Calculated properties

| Compound | Space group | System | Functional | Remark | Result |
|---|---|---|---|---|---|
| amorphous oxide with a metal composition of In:Ga:Zn = 5:1:3 | - | Ga atom (neighbours O at 1.84, 1.89, 1.93 and 2.20 Å; H at 1.63 Å; nearest metal Zn at 2.89 Å; 1.63 Å from the defect) at an O vacancy holding two H (charge 0; as two H on metals; the missing O was bonded to 2 In, 1 Ga and 1 Zn; nearest metals Zn at 2.1 Å, Ga at 2.1 Å, In at 2.2 Å, In at 2.3 Å and In at 3.4 Å) | DFT-r2SCAN | such values missed their lab check; a learned potential made the glass | quadrupole coupling C_Q of ⁷¹Ga 11.1 MHz; field-gradient asymmetry η 0.42 |
| wurtzite AlN | P63mc, No. 186 | point defect N_i, net spin 1 μB at charge 0 and 0 μB at charge -1 | HISS | such values missed their lab check | vertical emission energy if radiative (electron capture at charge 0) 2.07 eV; vertical photoionization energy (electron release from charge -1) 4.85 eV; vertical emission energy if radiative (hole capture at charge -1) 1.77 eV; vertical photoionization energy (hole release from charge 0) 4.54 eV |
| OH-terminated amorphous SiO2 (4.1 OH nm⁻²) | - | surface O atom (bonded to Si, and to V of the adsorbate; accepting an H bond from O; 0.6 Å below the adsorbate-free surface's top heavy atom; one of 2 alike) beside the adsorbed product of the step O-H* + O-VOCl2* → (O)2VOCl* + HCl (earlier: VOCl3 binds at O-H and loses Cl as HCl), coverage 0.69 per nm² | r2SCAN on r2SCAN+rVV10 geometries | one small patch, and a learned potential made the glass; the surface is metastable, as it has a lower form; the product may have lower forms | Bader charge of O (ground state) -1.31 e; Bader charge of O (with the core hole, counting its charge) -0.80 e |
| Ni(acac)2–O2–CH3OH thermal ALD process for Ni on Ni(111) | - | doses: 10 Pa for 2 s then 100 Pa for 10 s then 100 Pa for 10 s, with 5 s purges, acac: acetylacetonate | a mean-field microkinetic model on r2SCAN+rVV10//rev-vdW-DF2 (worse than guessing on published processes) | this model missed its lab check; the model has no sink for the precursor's carbon, so any that stays limits growth; saturation is unsure, as dense layers rebuild the surface; self-limited growth | net Ni growth per cycle (200 °C) 0.21 atoms/nm²; net Ni growth per cycle (300 °C) 1.5 atoms/nm² |
| reactant-side complex (gas-phase protolysis, Ta(CH3O)2(OH)3 + H2O → Ta(CH3O)(OH)4 + CH3OH) | - | singlet | r2SCAN-D4//ωB97X-D3(BJ) | not checked against measurements | enthalpy at 298 K relative to the separated reactants -43.6 kJ/mol |
| (0001)-oriented wurtzite Al0.67Sc0.33N between shorted (111)-oriented platinum electrodes | - | 8 cation planes thick, ordered alloy with zigzag chains of the rarer cation, fcc Pt strained to fit the film, abrupt single-domain model, polarized from bottom to top, with one added N atom in the top electrode, one per 55 Å², neutral cell | RPBE on r2SCAN+rVV10 geometries | not checked against measurements | formation energy of the added N (relative to N2 at 0 K, uncorrected) 1.54 eV |
| a-InZnO (In:Zn = 5:1) | - | In atom (with a share of the trapped electrons; neighbours O at 2.09, 2.10, 2.12 and 2.22 Å; nearest metal In at 2.90 Å; 1.9 Å from the defect) at an O vacancy (charge 0; the missing O was bonded to 4 In; nearest metals In at 1.9 Å, In at 1.9 Å, In at 2.3 Å, In at 2.4 Å and In at 3.8 Å) | LAK ΔSCF on r2SCAN geometries | not checked against measurements; a learned potential made the glass; it may ionize in a larger cell | core-level In 3d binding-energy shift (relative to its element's mean in the defect-free film) -0.48 eV |
| amorphous In-Ga-Zn oxide (In:Ga:Zn = 1:1:2) | - | In atom (with a share of the trapped electrons; neighbours O at 2.14, 2.20 and 2.21 Å; nearest metal Zn at 2.57 Å; 1.72 Å from the defect) at an O vacancy holding one H (charge -1; as H on metal; the missing O was bonded to 1 In, 1 Ga and 2 Zn; nearest metals In at 1.7 Å, Zn at 2.1 Å, Zn at 2.2 Å, Ga at 2.6 Å and Ga at 3.5 Å) | DFT-r2SCAN | not checked against measurements; a learned potential made the glass; metals trap two of the electrons, and in HSE06 such forms are almost never as stable as charge +1; without the cell's charged background, about 0.2 eV higher per unit of positive charge; with the core hole its sign may differ | initial-state In 1s binding-energy shift (relative to its element's mean in the defect-free film) 0.31 eV; initial-state In 1s binding-energy shift (relative to the same atom without the defect) -0.16 eV |